GeO2 on top of Ge(001), slab 2 of 3
functional: r2SCAN+rVV10
remark: an idealized interface; not checked against measurements
inverse interface capacitance with relaxed ions: 1.9 m²/F
added equivalent oxide thickness with relaxed ions: 0.7 Å

YOF(0001) [R-3m] on top of Ta(100) [Im-3m]
functional: r2SCAN+rVV10
remark: an idealized interface; this method failed its lab check
inverse interface capacitance with relaxed ions: -0.7 m²/F
added equivalent oxide thickness with relaxed ions: -0.2 Å

1L GeS/Ru(10-10)
functional: r2SCAN+rVV10 with HSE06 band edges
remark: the sheet didn't stay whole; this method failed a lab check: a barrier's change between two contacts, against spectra
electron barrier: 0.466 eV
hole barrier: 1.934 eV

BaMg2As2(10-11) [P-3m1] on top of TiO2(100) [P42/mnm]
functional: r2SCAN+rVV10
work of separation: 0.66 J/m²
shortest distance across: 2.01 Å
interface dipole: -1.52 eV

Co2FeSi(111) [Fm-3m] on top of MoTe2(0001) [P63/mmc]
functional: r2SCAN+rVV10
remark: this method failed a lab check: work of separation
work of separation: 1.57 J/m²

Pm-3m PrHg(100) on P42/mnm GeO2(100)
functional: r2SCAN+rVV10
shortest distance across: 2.30 Å
interface dipole: -2.66 eV

Mo2C/SiGe(001) interface
functional: DFT (r2SCAN)
interface energy: 1.60 J/m²

MgIn/AlGaN2(0001) interface
functional: r2SCAN with HSE06 band edges
remark: this method failed its lab check
electron barrier: 2.43 eV
hole barrier: 1.76 eV

ZrO2 with a crystalline MoZr metal gate, with 4.5 interfacial O atoms per nm²
functional: DFT (r2SCAN)
remark: a learned potential made the glass
work function of the parted electrode: 4.076 eV
unrelaxed work of separation: 3.834 J/m²

R-3m PdCoO2(01-12) on P6222 CrSi2(10-10)
functional: r2SCAN+rVV10
shortest distance across: 1.75 Å

KErS2(0001) [R-3m] on top of BaS(100) [Fm-3m]
functional: r2SCAN+rVV10
work of separation: 0.20 J/m²
shortest distance across: 3.09 Å
interface dipole: -0.47 eV

GeO2(110) [P42/mnm] on an AlInP2(100) [P-4m2] [zincblende (110)] substrate
functional: r2SCAN+rVV10 with HSE06 band edges
valence offset (film less substrate): -2.30 eV
conduction offset (film less substrate): -0.74 eV

NiAl(110) [Pm-3m] on top of CuAu3(110) [Pm-3m]
functional: r2SCAN+rVV10
work of separation: 3.09 J/m²
shortest distance across: 2.62 Å
contact potential: -0.24 eV

W0.75Mo0.25Te2/WSSe bilayer
functional: r2SCAN+rVV10 with HSE06 band edges
electron barrier from the lower sheet into the upper: -0.295 eV

Al2O3 with a crystalline HfZrN2 metal gate, with 4.5 interfacial O atoms per nm²
functional: DFT (r2SCAN)
remark: a learned potential made the glass
work function of the parted electrode: 5.191 eV

Ga0.1875Al0.8125N/Ga0.8125Al0.1875N heterojunction on AlN(0001)
functional: HSE06 + SOC
remark: this method failed a lab check: barrier for holes
hole barrier from the first layer into the second: -0.646 eV

Y substituting for Ni at the NiSi2(110)/Si(110) interface, 0.8×10¹⁴ per cm²
functional: DFT (r2SCAN)
remark: another sort of site lies lower; an idealized interface; this method failed its lab check
segregation energy (from the interior of NiSi2): -2.67 eV
shift of the electron barrier (doped less clean): -0.09 eV

monolayer PtTe2 on NiAl(110)
functional: r2SCAN+rVV10
unrelaxed work of separation: 1.085 J/m²
spacing: 2.554 Å
work function of the contact: 4.908 eV
change of vacuum level on adding the sheet: -0.308 eV

LaH2(110) [Fm-3m] on a Ho2O2Se(0001) [P-3m1] substrate
functional: r2SCAN+rVV10 with HSE06 band edges
remark: this method failed a lab check: a barrier's change between two metals on one substrate; 4f levels left out
electron barrier: 0.60 eV
hole barrier: 2.36 eV

Ce(111) on top of LiCl(110)
functional: r2SCAN+rVV10 with HSE06 band edges
electron barrier: 2.50 eV

Fm-3m Ag(100) on R32 Ni3S2(10-11)
functional: r2SCAN+rVV10
work of separation: 1.54 J/m²
shortest distance across: 2.57 Å
contact potential: -0.38 eV

Cu2CdGeTe4(110) [I-42m] on a SrCl2(110) [Fm-3m] substrate
functional: r2SCAN+rVV10 with HSE06 band edges
valence offset (film less substrate): 3.20 eV
conduction offset (film less substrate): -2.92 eV

Ta5Ge3(110) [I4/mcm] on a ZrO2(110) [Fm-3m] substrate
functional: r2SCAN+rVV10 with HSE06 band edges
remark: this method failed a lab check: a barrier's change between two metals on one substrate
electron barrier: 1.04 eV
hole barrier: 3.95 eV

I4/mcm Ba3TiS5(001) on F-43m SiC(100)
functional: r2SCAN+rVV10
shortest distance across: 2.06 Å